First-principles data

formula; symmetry; case; theory; remark; result
fluorosilicate glass (SiOF) with 7 atomic percent fluorine (model composition Si₃₆F₈O₆₈); -; reaction Si-F + NH3 → Si-NH2 + HF of one molecule with one Si-F bond, at one 1.58 Å bond picked for a low transition state, with the attacked Si bonded to F at 1.58, O at 1.60, O at 1.61 and O at 1.62 Å, and the leaving F to Si at 1.58 Å, the 1st of 2 such, with the molecule beside it, before it reacts; r2SCAN+rVV10; the glass is a bond-switching model; "distance from the attacked Si to the leaving F 1.64 Å; distance from the attacked Si to the molecule's N 1.96 Å; distance from the molecule's N to the transferred H 1.02 Å; distance from the leaving F to the transferred H 2.46 Å"
isolated Br⁰–Bi⁰ atom pair; -; zero of energy at infinitely separated atoms, lowest electronic state obtained; scalar-relativistic PBE0; not checked against measurements; "interaction energy (0.35 Å apart) 9933.4 eV; interaction energy (0.4 Å apart) 6869.0 eV; interaction energy (0.45 Å apart) 4841.4 eV; interaction energy (0.5 Å apart) 3455.7 eV; interaction energy (0.6 Å apart) 1878.4 eV; interaction energy (0.7 Å apart) 1102.2 eV"
a-HfO₂ on a-InGaZn₄O₇; -; "O atom (bonded to 2 Zn at 1.95 to 2.10 Å, 1 In at 2.12 Å and 1 Hf at 2.29 Å; 0.9 Å into the amorphous InGaZn4O7 from the interface) in a stack"; HSE06; one small model of the interface; intrinsic-atomic-orbital (IAO) charge of O (ground state) -1.07 e
Ir; Fm-3m; cleavage on the (211) plane, cut between atomic planes 0.78 Å apart; r²SCAN; -; "traction (at a rigid opening of 0.15 Å) 26.0 GPa; traction (at a rigid opening of 0.3 Å) 37.8 GPa; traction (at a rigid opening of 0.45 Å) 41.2 GPa; traction (at a rigid opening of 0.6 Å) 40.0 GPa; traction (at a rigid opening of 0.8 Å) 35.9 GPa; traction (at a rigid opening of 1.05 Å) 30.1 GPa"
(OH + H)/Si(100)-(2×1) (1 OH and 1 H per dimer, all OH on the same side of the row); -; "reaction Si-H* + Ru(EtCp)2 → Si-Ru(EtCp)* + EtCpH (Ru(EtCp)2 = bis(ethylcyclopentadienyl)ruthenium) at a full inhibitor layer of (dimethylamino)trimethylsilane (bound by SiMe3(NMe2) + H* → SiC3H9* + C2H7N; 3.4 per nm²), less one molecule per cell,, surface cell area 1.18 nm², p = 10 Pa"; transition-state theory on HSE06-D3(BJ)//r2SCAN+rVV10; "not checked against measurements; with estimated vibrations"; "log10 of the net rate per site in s⁻¹, ignoring competing reactions (150 °C) -35.4; log10 of the net rate per site in s⁻¹, ignoring competing reactions (250 °C) -29.3; log10 of the net rate per site in s⁻¹, ignoring competing reactions (350 °C) -25.1"
gaseous Ni(NH3); -; name: amminenickel; r2SCAN-D4//ωB97X-D3(BJ); a ground state's spin is unsure; electronic energy of the triplet relative to the singlet -0.10 eV
gas-phase ion-pair formation e⁻ + Cu(acac)(SMe2) → Cu(SMe2)⁺ + acac⁻ + e⁻; -; acac: acetylacetonato; ωB97M-V//ωB97X-D3(BJ); not checked against measurements; thermochemical threshold energy at 0 K 6.99 eV
gas-phase DI channel e⁻ + CrO(OH) → 2e⁻ + Cr(OH)⁺ + O; -; -; PBE0-D3(BJ)//ωB97X-D3(BJ); not checked against measurements; thermochemical threshold energy at 0 K 12.70 eV
1T-hafnium(IV) sulfide; -; magnesium at an interstitial site (Mgᵢ); r2SCAN+rVV10; -; Bader charge of the Mg atom (defect charge +2) 1.71 e
isolated Ga⁰–Cs⁰ atom pair; -; lowest state identified, negative values mean the cesium end is negative; scalar-relativistic r2SCAN; -; "dipole moment (0.3 Å apart) 0.34 D; dipole moment (0.35 Å apart) 0.42 D; dipole moment (0.4 Å apart) 0.36 D; dipole moment (0.45 Å apart) -0.29 D; dipole moment (0.5 Å apart) -1.94 D; dipole moment (0.6 Å apart) 1.98 D"
α-quartz silicon(IV) oxide; No. 154; fluorine-phosphorus pair (F_O–P_Si), q = -2; r²SCAN; such values missed their lab check; "initial-state O 1s binding-energy shift from the perfect crystal (one atom 3.7 Å from the defect's centre, the higher in value of 2 sorts there) -1.23 eV; initial-state O 1s binding-energy shift from the perfect crystal (one atom 3.8 Å from the defect's centre) -1.99 eV; initial-state O 1s binding-energy shift from the perfect crystal (one atom 4.0 Å from the defect's centre) -2.27 eV; initial-state O 1s binding-energy shift from the perfect crystal (one atom 4.5 Å from the defect's centre) -2.46 eV; initial-state O 1s binding-energy shift from the perfect crystal (one atom 4.7 Å from the defect's centre) -1.91 eV; initial-state O 1s binding-energy shift from the perfect crystal (one atom 5.7 Å from the defect's centre) -2.32 eV"
gas-phase dissociative ionization e⁻ + SnMeBr2 → SnMeBr + Br⁺ + 2 e⁻; -; -; B2GP-PLYP-D3(BJ)//ωB97X-D3(BJ); not checked against measurements; thermochemical threshold energy at 0 K 13.64 eV
N on O's site in amorphous InGaZnO4; -; at an O site originally bonded to Ga at 1.83 Å, In at 2.11 Å, In at 2.18 Å, In at 2.27 Å, Fermi level at the conduction band minimum, against ½N2 and ½O2; r²SCAN; "a learned potential made the glass; not checked against measurements, and a related check on crystals missed; one site in one model"; "formation energy (charge +1) 5.59 eV; formation energy (charge -1) 4.16 eV"
the aqueous cleavage of the Si-O bond of Si(OH)3-OSiH3 (a cluster model of SiO2) by water (helped by HF); -; 3 further explicit waters, etchant at 1 mol/L, associative path; ωB97M-V/SMD//B3LYP-D4; "this method missed its lab check; the change with temperature is unreliable"; "Gibbs energy barrier at 80 °C (largest rise from the reactants or any minimum reached first) 99.8 kJ/mol; log10 of the Eyring rate per bond in s⁻¹ (80 °C, 1 mol/L of etchant) -1.9"
elementary step CH₃CH* + * → CH₃C* + H* on C54-TiSi₂(111) with Si termination; -; -; rev-vdW-DF2; not checked against measurements; reaction energy (each species adsorbed separately) 0.12 eV
isolated Al⁰–Sn⁰ atom pair; -; zero of energy at infinitely separated atoms, lowest electronic state obtained; scalar-relativistic LDA; not checked against measurements; "interaction energy (2 Å apart) -0.452 eV; interaction energy (2.2 Å apart) -1.837 eV; interaction energy (2.4 Å apart) -2.568 eV"
gaseous bis(acetylacetonato)zinc (Zn(acac)2); -; "C atom (bonded to H and 2 C; one of 2 alike), isolated-molecule calculation"; r2SCAN+rVV10; -; "bond length C-H 1.08 Å; bond length C-C 1.40 Å"
α-PbO2-type TiO2 with 2 Al for Ti and 1 O vacancy in 12 formula units; -; lowest arrangement found, stress-free, space group P1; HSE06 on r2SCAN+rVV10 geometries; "not checked against measurements; the α-PbO2-type cell's phonons weren't tested"; calculated band gap 4.33 eV
Zn/O co-substituted B1-AlN (Zn on 8.33% of cation sites, O on 8.33% of anion sites); -; stress-free, Al₄₄Zn₄N₄₄O₄ SQS supercell, one configuration; LDA; not checked against measurements; lattice constant a 4.032 Å
gas-phase ion-pair process e⁻ + Mn(OH)(CO)₃ → Mn(CO)₃⁺ + OH⁻ + e⁻; -; -; PBE0-D3(BJ)//ωB97X-D3(BJ); not checked against measurements; thermochemical threshold energy at 0 K 9.00 eV
gas-phase reaction Mo(OMe)4 → MoH(OMe)3 + HCHO; -; -; transition-state theory on r2SCAN-D4//PBE0-D3(BJ); "not checked against measurements; the saddle lies below the separated products; a ground state's spin is unsure; the products need a change of spin"; "log10 of the high-pressure rate constant in s⁻¹ (200 °C) 3.5; log10 of the high-pressure rate constant in s⁻¹ (300 °C) 6.1; log10 of the high-pressure rate constant in s⁻¹ (400 °C) 7.2"
CH₃C(CH₃)N* + O* → CH₃C(CH₂)N* + OH* step on the (110) surface of Mo; -; -; harmonic transition-state theory on RPBE//rev-vdW-DF2; -; "log10 of the forward rate constant in s⁻¹ (200 °C, per site at unit coverages) -1.4; log10 of the forward rate constant in s⁻¹ (300 °C, per site at unit coverages) 1.0; log10 of the forward rate constant in s⁻¹ (400 °C, per site at unit coverages) 2.8; log10 of the backward rate constant in s⁻¹ (300 °C, per site at unit coverages) 6.8"
H_fcc/Ru(0001) at θ_H = 1; -; O atom (bonded to O, and to Ru of the surface) of intact adsorbed O2, adsorption density 0.99 nm⁻²; PBEsol ΔSCF on r2SCAN+rVV10 geometries; "at best metastable, as a reacted form is lower; a bond of the surface opens"; core-level O 1s binding energy (from the Fermi level, calibrated to one measured line) 530.66 eV
gaseous Si(O)H(OH); -; name: hydrido(hydroxo)oxosilicon; B2GP-PLYP-D3(BJ)//ωB97X-D3(BJ); not checked against measurements; "vertical ionization energy 11.07 eV; adiabatic ionization energy 10.54 eV; adiabatic electron affinity 0.48 eV; anion vertical detachment energy 1.55 eV"
hafnon (hafnium(IV) silicate); -; vacancy-hydrogen pair (V_Hf–Hᵢ), charge 0, spin 1/2, about C1 symmetry, nucleus: Hf with 8 O at 1.99 to 2.40 Å, 2.4 Å from the atom with the most spin; r2SCAN on HSE06 geometries; "this charge is never the stable one; the isotropic part lacks core polarization"; "isotropic ¹⁷⁷Hf hyperfine coupling a -10.4 MHz; axial ¹⁷⁷Hf hyperfine coupling b (A∥ = a + 2b) -0.49 MHz"
rock salt Al0.75Sc0.25N with Hf on 18.8% of the cation sites and compensating vacancies on 6.25% of the cation sites; -; stress-free, one quasi-random Al24Sc12Hf9N48 cell; r2SCAN+rVV10; not checked against measurements; lattice constant a 4.293 Å
hydrogen-passivated silicon (001) surface with 2×1 periodicity; -; reaction H* + H* → H2(g) (recombinative desorption) at facing atoms of two dimer rows (Ge-H and Ge-H), surface supercell of 2.36 nm²; transition-state theory on RPBE//r2SCAN+rVV10; "r2SCAN+rVV10 missed its lab check on barriers; the path was followed in a higher electronic state"; "log10 of the rate constant of crossing the barrier in s⁻¹ (400 °C) 0.6; log10 of the rate constant of crossing the barrier in s⁻¹ (600 °C) 3.6; log10 of the rate constant of crossing the barrier in s⁻¹ (800 °C) 5.4; log10 of the rate constant of crossing the barrier in s⁻¹ (1000 °C) 6.7"
carborundum; No. 186; Ti on Si's site at the C core of the Frank partial of vacancy type, polytype 4H, Burgers vector b = 1/4[0001], line sense ⟨11-20⟩, fault lying in (0001), best core structure located, defects 12.3 Å apart along the core; dielectric-dependent r2SCAN hybrid on r2SCAN geometries; the same calculation in r2SCAN missed its lab check in Si; binding energy to the dislocation (positive if they attract, charge 0) 1.79 eV
aqueous conversion of C4H5O5⁻ (singlet, closed by a hydrogen bond from an acidic OH to another of its oxygens, protonated at alcohol O and carboxyl O) to C4H5O5⁻ (singlet, protonated at alcohol O and carboxyl O); -; ligand, in any protonation state: L-malate; PBE0-D3(BJ)/SMD//B3LYP-D4 with no outer waters; not checked against measurements; standard Gibbs energy change at 25 °C 19.9 kJ/mol
wurtzite Al₀.₆₇Sc₀.₃₃N co-doped with Zn (2.08% of cation sites) and Si (2.08% of cation sites); -; stress-free, Al₃₀Sc₁₆SiZnN₄₈ SQS supercell, one configuration; r2SCAN+rVV10; -; "volume per cation site 23.01 Å³; c/a ratio 1.535; mean internal parameter u 0.3943"
exchange reaction NbCl₅(g) + Al(N(CH₃)₂)3(g) → Nb(N(CH₃)₂)Cl₄(g) + Al(N(CH₃)₂)2Cl(g); -; -; ωB97X-D3(BJ); -; "Nb-N distance (new bond in the first product) 1.88 Å; Nb-N Mayer bond order (new bond in the first product) 1.28; Hirshfeld charge on the Nb in the first product 0.76 e; Al-Cl distance (new bond in the second product) 2.10 Å; Al-Cl Mayer bond order (new bond in the second product) 1.13; Hirshfeld charge on the Al in the second product 0.57 e"
hexagonal ReB2; P63/mmc; r2SCAN structure; PBEsol + Boltzmann transport with a constant relaxation time; "the same calculation in r2SCAN missed its lab check on Hall coefficients for a constant mean free path; the mean Hall coefficient's sign depends on the scattering that is assumed; so anisotropic that a polycrystal's value can lie far from the mean"; "ordinary weak-field Hall coefficient at 295 K (negative if electron-like) (field along a) 0.843 ×10⁻¹⁰ m³/C; ordinary weak-field Hall coefficient at 295 K (negative if electron-like) (field along c) -2.35 ×10⁻¹⁰ m³/C; ordinary weak-field Hall coefficient at 295 K (negative if electron-like) (averaged over directions) -0.220 ×10⁻¹⁰ m³/C"